First-principles data

compound  space group  functional  result
CaIn2P2  P63/mmc  DFT (r2SCAN)  shear modulus 40 GPa; Young's modulus (Y) 98 GPa
Mg14CdZnO16  P4/mmm  hybrid DFT (HSE06)  net magnetic moment μ 0.00 μB per atom
MnPt5  Cmmm  DFT (r2SCAN)  maximum local magnetic moment 4.09 μ_B; net magnetization 0.67 T; absolute DOS spin polarization at E_F 23 %; energy by which FM order is favored over the best competing order 5 meV per magnetic atom
CuBe2GaS4  I-42m  DFT (r2SCAN)  formation energy per atom -0.94 eV/atom